According to r2SCAN+D3(BJ), monoclinic NbW<sub>3</sub>Se<sub>8</sub> in Pm has an average distance d<sub>avg</sub> from Se to the 3 nearest atoms of 2.578 Å.
At the PBE+D3(BJ) level, monoclinic Bi<sub>2</sub>Sb<sub>2</sub>S<sub>3</sub>TeSe<sub>2</sub> in Pm shows an average distance d<sub>avg</sub> from Se to the 3 nearest atoms of 2.932 Å and an average distance d<sub>avg</sub> from Te to the 3 nearest atoms of 3.083 Å.
According to rVV10, Ge4STeSe2 in No. 6 has an average distance d<sub>avg</sub> from Se to the 3 nearest atoms of 2.634 Å and an average distance d<sub>avg</sub> from Te to the 3 nearest atoms of 2.808 Å.
At the PBE+D3(BJ) level, monoclinic WReS<sub>2</sub>TeSe in Pm shows an average distance d<sub>avg</sub> from Se to the 3 nearest atoms of 2.532 Å and an average distance d<sub>avg</sub> from Te to the 3 nearest atoms of 2.739 Å.
According to PBE+D3(BJ), monoclinic Sn<sub>4</sub>Pt<sub>4</sub>S<sub>8</sub>Te<sub>3</sub>Se<sub>5</sub> in Cm has an average distance d<sub>avg</sub> from Se to the 3 nearest atoms of 2.581 Å and an average distance d<sub>avg</sub> from Te to the 3 nearest atoms of 2.791 Å.
At the PBE+D3(BJ) level, monoclinic W<sub>3</sub>MoSe<sub>8</sub> in Pm shows an average distance d<sub>avg</sub> from Se to the 3 nearest atoms of 2.567 Å.